First-principles data

We ran HSE06@PBE on a (101̄0) slab of GaIn₅P₆ (#157) (6.2 Å film) and found that its calculated band gap is 1.81 eV. When a (100) slab of InNi₂Sc₂ (#127) (10.6 Å film) is calculated with PBE, the calculated band gap is 0.00 eV. We ran PBE on O₁₂SnSr₄Zr₃ (#83) and found that its density is 5.523 g/cm³, its mean distance to the nearest neighbour is 2.198 Å, its lattice constant a is 5.796 Å, its lattice constant c is 8.365 Å, its mean distance from Sn to its 6 nearest neighbours is 2.086 Å and its mean distance from Zr to its 6 nearest neighbours is 2.100 Å. When CdO₂Zn (#123) is calculated with PBEsol, the energy of formation is -1.10 eV/atom. When Al5P3Sb2 (I-4m2) is calculated with PBEsol (remark: without LO-TO splitting), the top optical phonon is 425 cm-1. When SnGe6C (P3m1) is calculated with PBEsol, the density of states within about 0.4 eV of the Fermi level is 0.083 states/eV per atom. When the neutral gallium vacancy (site 2 of 3) in Ga₃InN₄ (#156) (32-atom cell) is calculated with LDA (remark: doubtful: the moment doesn't fit the electron count, so bands are partly filled on this k-mesh), the net spin moment of the cell is 2.151 μB and the largest spin moment on one atom is 0.403 μB. We ran TPSS on the (001) surface of moganite (SiO2) (C2/c) (10.3 Å film) and found that its electron affinity is 4.49 eV. When SiO2 (phase not stated) is measured, the electron affinity is 0.9 eV. When a (010) slab of CoFe (#74) (4.0 Å film) is calculated with PBEsol, the net moment is 2.27 μB/atom. We ran PBE on the (010) surface of VW2N3 (Amm2) (7.1 Å film) and found that its surface energy is 2.12 J/m2. We ran LDA on an atomically thin sheet of GeSb₂Se₄ (#160) (1 layer) and found that its cleavage energy is 0.35 J/m2. We ran PBEsol on germanium-site lead (next to 4 Si) in GeSi (#164) (1 in 16) and found that its lattice constant a is 3.949 Å, its lattice constant c is 12.93 Å, its mean distance from the doped site to its 4 nearest neighbours is 2.568 Å and its change in volume per atom is 1.959 %. When the (100) surface of Ta6C5Si (C2/m) (4.9 Å film) is calculated with PBE, the work function is 4.08 eV. We ran LDA on a (0001) slab of alpha-quartz germanium(IV) oxide (11.2 Å film) and found that its electron affinity is 5.46 eV. When a (112̄0)-cut slab of CoGeNiSi₃ (about 8 Å thick, with Pt for the outermost Co) is calculated with r2SCAN, the density of states within about 0.2 eV of the Fermi level is 0.152 states/eV per atom. We ran TPSS on the neutral oxygen vacancy (site 2 of 2) in Ge₂HfO₈Zr (#5) (24-atom cell, from the pure elements) (remark: doubtful: it includes the strain energy of another functional's geometry) and found that its defect formation energy is 3.96 eV. We ran GLLB-SC on AlGaN₂ (#31) and found that its calculated smallest direct gap is 4.662 eV. When the (100) surface of MoPt (Pmma) (6.8 Å film) is calculated with MEAM (force field), the surface energy is 2.29 J/m2. We ran PBEsol on niobium monophosphide (#109) and found that its volume is 15.5 Å³/atom. We ran PBE on a (110) slab of zinc-blende aluminium arsenide (4.1 Å film) and found that its surface energy is 0.57 J/m2. When nitrogen-site oxygen (site 1 of 5) in Al₄GaN₅ (#160) (20% O) is calculated with r2SCAN (remark: doubtful: the moment doesn't fit the electron count, so bands are partly filled on this k-mesh), the net spin moment of the cell is 0.532 μB and the largest spin moment on one atom is 0.151 μB. We ran PW91 on Ge3Sn5 (Cm) and found that its density of states within about 0.4 eV of the Fermi level is 0.152 states/eV per atom. We ran PBEsol on Fe substituting for Ga (site 1 of 3) in Ga3AlAs4 (Pm) (1 in 12) and found that its lattice constant a is 6.600 Å, its lattice constant b is 4.005 Å, its lattice constant c is 6.932 Å, its mean distance from the doped site to its 4 nearest neighbours is 2.394 Å and its change in volume per atom is -0.426 %. We ran PBE on a (001) slab of copper (#225) (10.9 Å film) and found that its density of states within about 0.2 eV of the Fermi level is 0.333 states/eV per atom.